Calculated properties

formula  symmetry  system  experiment  method  result
monoclinic Tb$_{5}$ZrN$_{6}$ (terbium zirconium nitride)  C2/m  (10$\bar{1}$) face  -  r2SCAN meta-GGA  surface energy γ 1.19 J m-2
rhombohedral Sc$_{15}$HfO$_{24}$ (scandium hafnium oxide)  R$\bar{3}$  (0001) face  -  r2SCAN meta-GGA  VBM depth below vacuum 2.94 eV
tetragonal KBa$_{3}$Sn$_{2}$TaO$_{10}$  P4/nmm  -  -  r2SCAN meta-GGA  heat of formation -2.68 eV per atom
Na8Th3ZrTe12  C2  -  -  r2SCAN meta-GGA  magnetization M 0.00 μ_B/atom
orthorhombic In$_{2}$O$_{3}$ (indium oxide)  Pbca  -  In2O3 (Ia-3): formation enthalpy = -930.9 kJ/mol (298 K)  r²SCAN+rVV10  heat of formation -1.89 eV per atom
monoclinic HfSnO$_{3}$ (hafnium tin oxide)  P2$_{1}$/c  -  -  r2SCAN meta-GGA  ρ 8.13 g cm⁻³; energy above the lowest-energy combination of other phases 41 meV atom⁻¹; cohesion energy 6.43 eV per atom
orthorhombic Cu$_{5}$ZnGa$_{2}$ intermetallic  Pmm2  -  -  r2SCAN meta-GGA  magnetization M 0.00 μ_B/atom
rhombohedral Sr$_{2}$PdSe (strontium palladium selenide)  R$\bar{3}$m  -  -  r2SCAN meta-GGA  shear modulus G 23 GPa; E 58 GPa